DFT results

According to DD-PBE0 on HSE06 geometries, F on C's site in C in Fd-3m (charge -1, spin 1, about C3v symmetry) (remark: such values missed their lab check; not corrected for spin contamination) has a zero-field splitting D (spin-spin part only) of 3173 MHz and a size of the zero-field splitting E (spin-spin part only) of 0.00 MHz. According to r2SCAN on HSE06 geometries, the fluorine–vacancy complex (F$_{C}$–Va$_{Si}$) in 4H-SiC in P6$_3$mc (4H structure, spin-1 center with net charge +1, h site of the Si sublattice and k site of the C sublattice, roughly Cs symmetry) (remark: such values missed their lab check; not corrected for spin contamination; values under 150 MHz may be the supercell's) has a zero-field splitting D (spin-spin part only) of 2024 MHz and a size of the zero-field splitting E (spin-spin part only) of 34 MHz. At the DD-PBE0 on HSE06 geometries level, the gallium–nitrogen complex (Ga$_{Si}$–N$_{O}$) in low quartz (SiO$_2$) (0 charge state, S = 1, near-C1 symmetry) (remark: such values missed their lab check; not corrected for spin contamination; values under 150 MHz may be the supercell's) shows a zero-field splitting D (spin-spin part only) of 53087 MHz and a size of the zero-field splitting E (spin-spin part only) of 81 MHz. According to PBEsol on HSE06 geometries, the selenium–vacancy pair (Se$_{Si}$–Va$_{Si}$) in Si-I (defect charge 0, total spin 1, approximate point group C3v) (remark: such values missed their lab check; the ground state is unsure; not corrected for spin contamination) has a zero-field splitting D (spin-spin part only) of 593 MHz and a size of the zero-field splitting E (spin-spin part only) of 0.00 MHz. At the r2SCAN on HSE06 geometries level, a silicon substitutional on nitrogen in wurtzite AlN (spin-3/2 defect with charge +2 in a roughly C_3v configuration) (remark: such values missed their lab check; not corrected for spin contamination; values under 150 MHz may be the supercell's) shows a zero-field splitting D (spin-spin part only) of -65 MHz and a size of the zero-field splitting E (spin-spin part only) of 0.00 MHz. At the PBEsol on HSE06 geometries level, a nitrogen substitutional on oxygen in InGaZnO$_4$ in P2/m (Ga/Zn row ordering, q = +1, S = 1, O site with 2 Ga + 2 Zn neighbors, mean bond length 1.99 Å, near-Cs symmetry) (remark: such values missed their lab check; this charge is never the stable one; not corrected for spin contamination) shows a zero-field splitting D (spin-spin part only) of 23450 MHz and a size of the zero-field splitting E (spin-spin part only) of 1139 MHz. At the r2SCAN on HSE06 geometries level, a boron–nitrogen divacancy (Va$_{B}$–Va$_{N}$) in zinc-blende BN (defect charge +2, total spin 1, approximate point group C3v) (remark: such values missed their lab check; not corrected for spin contamination) shows a zero-field splitting D (spin-spin part only) of 4101 MHz and a size of the zero-field splitting E (spin-spin part only) of 0.00 MHz. At the r2SCAN on HSE06 geometries level, a carbon substitutional on oxygen in B1 MgO (charge state 0, total spin 1, approximate point group D3d) (remark: such values missed their lab check; not corrected for spin contamination) shows a zero-field splitting D (spin-spin part only) of 21530 MHz and a size of the zero-field splitting E (spin-spin part only) of 0.00 MHz. According to PBEsol on HSE06 geometries, the boron–carbon complex (B$_{Si}$–C$_{Si}$) in beta-Si$_3$N$_4$ (defect charge +1, total spin 1, approximate point group Cs) (remark: such values missed their lab check; not corrected for spin contamination) has a zero-field splitting D (spin-spin part only) of 29592 MHz and a size of the zero-field splitting E (spin-spin part only) of 192 MHz. According to DD-PBE0 on HSE06 geometries, a nitrogen interstitial in wurtzite GaN in P6$_3$mc (defect charge +1, total spin 1, approximate point group Cs) (remark: such values missed their lab check; not corrected for spin contamination; values under 150 MHz may be the supercell's) has a zero-field splitting D (spin-spin part only) of 16934 MHz and a size of the zero-field splitting E (spin-spin part only) of 59 MHz. According to DD-PBE0 on HSE06 geometries, a gallium–phosphorus divacancy (Va$_{Ga}$–Va$_{P}$) in 3C-GaP (defect charge +2, total spin 1, approximate point group Cs) (remark: such values missed their lab check; not corrected for spin contamination; values under 150 MHz may be the supercell's) has a zero-field splitting D (spin-spin part only) of 767 MHz and a size of the zero-field splitting E (spin-spin part only) of 87 MHz. At the PBEsol on HSE06 geometries level, the magnesium–vacancy complex (Mg$_{In}$–Va$_{In}$) in bixbyite In$_2$O$_3$ in Ia$\bar{3}$ (charge 0, spin 1, on the In site with 6 O at a mean 2.18 Å and the In site with 6 O at a mean 2.19 Å, about C1 symmetry) (remark: such values missed their lab check; not corrected for spin contamination) shows a zero-field splitting D (spin-spin part only) of 43135 MHz and a size of the zero-field splitting E (spin-spin part only) of 312 MHz. At the r2SCAN on HSE06 geometries level, a carbon substitutional on oxygen in alpha-Al$_2$O$_3$ (0 charge state, S = 1, near-C2 symmetry) (remark: such values missed their lab check; not corrected for spin contamination; values under 150 MHz may be the supercell's) shows a zero-field splitting D (spin-spin part only) of 21836 MHz and a size of the zero-field splitting E (spin-spin part only) of 148 MHz. According to DD-PBE0 on HSE06 geometries, the nitrogen interstitial in β-Ga$_2$O$_3$ in C2/m (defect charge +1, total spin 1, approximate point group Cs) (remark: such values missed their lab check; not corrected for spin contamination; values under 150 MHz may be the supercell's) has a zero-field splitting D (spin-spin part only) of 31696 MHz and a size of the zero-field splitting E (spin-spin part only) of 16 MHz. According to HSE06, the nitrogen–vacancy complex (N$_{O}$–Va$_{Zn}$) in wurtzite ZnO in P6$_3$mc (+1 charge state, S = 1, near-C1 symmetry) (remark: such values missed their lab check; not corrected for spin contamination) has a zero-field splitting D (spin-spin part only) of 35102 MHz and a size of the zero-field splitting E (spin-spin part only) of 213 MHz. At the PBEsol on HSE06 geometries level, a vacant titanium site in rutile TiO$_2$ in P4$_2$/mnm (0 charge state, S = 1, near-C1 symmetry) (remark: such values missed their lab check; the state is in doubt; not corrected for spin contamination) shows a zero-field splitting D (spin-spin part only) of 45802 MHz and a size of the zero-field splitting E (spin-spin part only) of 397 MHz. At the PBEsol on HSE06 geometries level, a nitrogen substitutional on oxygen in quartz-type GeO$_2$ (+1 charge state, S = 1, near-C1 symmetry) (remark: such values missed their lab check; a lower, rearranged state exists; not corrected for spin contamination) shows a zero-field splitting D (spin-spin part only) of 42151 MHz and a size of the zero-field splitting E (spin-spin part only) of 261 MHz. According to DD-PBE0 on HSE06 geometries, N on O's site in rutile SnO2 in P42/mnm (charge +1, spin 1, about Cs symmetry) (remark: such values missed their lab check; this charge is never the stable one; not corrected for spin contamination) has a zero-field splitting D (spin-spin part only) of 41740 MHz and a size of the zero-field splitting E (spin-spin part only) of 490 MHz.